First-principles data

r²SCAN+rVV10 run on CrTe16Se7O56 in Cm, (2 2 -1) facet, nonmagnetic calculation finished: surface energy = 0.46 J/m2
r2SCAN run on TaNbSe in P4/nmm finished: density = 10.05 g/cm³, energy above competing phases = -4 meV/atom, cohesive energy = 6.25 eV/atom, states at Fermi level = 0.62 per eV per atom
r2SCAN run on Zr5Te in C2/m finished: density = 7.06 g/cm³, energy above competing phases = 132 meV/atom, cohesive energy = 5.37 eV/atom, states at Fermi level = 0.93 per eV per atom
rev-vdW-DF2 run on In3Se4 in R-3m, (0001) facet finished: work function = 5.35 eV
a hydrogen-like model (on r²SCAN+rVV10's band mass) run on CdSb2 in I4122, interstitial F (remark: a hydrogen-like estimate) finished: defect's donor level, below the conduction-band bottom = 0.00 eV, defect's deepest level, from the nearer band edge = 0.00 eV
RPA, on RPBE's structures run on MgAgSb in F-43m, (100) surface, sites: 1 finished: adsorption energy of H in the RPA = 0.14 eV
r²SCAN, against HSE06's band edges run on ilmenite-type MgSnO3, Sc replacing Sn finished: defect's acceptor level, above the valence-band top = 1.42 eV, defect's deepest level, from the nearer band edge = 1.42 eV
r2SCAN run on PdZr15O32 in P1 finished: density = 6.00 g/cm³, energy above competing phases = 46 meV/atom, cohesive energy = 7.25 eV/atom
B3LYP run on GeSi15S32 in I-4 finished: net magnetic moment = 0.00 μB/atom
HSE06 run on TiSnO4 in I41md finished: complexity factor of the electrons in HSE06 = 1.1, electron mass in HSE06, in the lightest direction = 0.63 mₑ, electron mass in HSE06, in the heaviest direction = 1.48 mₑ, least vertical distance from the electrons' band to the next, near its edge, in HSE06 = 0.52 eV, assured complexity factor of the electrons in HSE06 = 1.1, assured density-of-states mass of the electrons in HSE06 = 1.07 mₑ
r2SCAN run on zircon-type NdCrO4, (1 0 0) facet finished: adsorption energy of whole H2O in r2SCAN = -0.77 eV
r²SCAN+rVV10 run on Au(TeO3)Cl in P-1 finished: density = 6.23 g/cm³, energy above competing phases = 77 meV/atom, cohesive energy = 3.40 eV/atom
r2SCAN run on Na4CuTeO6 in C2/c, (1 1 -1) facet finished: surface energy = 0.73 J/m2
HSE06+D3 run on ScTe7S16 in R-3m finished: density = 4.39 g/cm³, energy above competing phases = 149 meV/atom
r2SCAN run on AcPdSi in P63/mmc finished: density = 8.26 g/cm³, energy above competing phases = -26 meV/atom, cohesive energy = 5.02 eV/atom, states at Fermi level = 0.67 per eV per atom
r²SCAN+rVV10 run on Y2AsO in R-3m, (10-14) facet finished: work function = 2.68 eV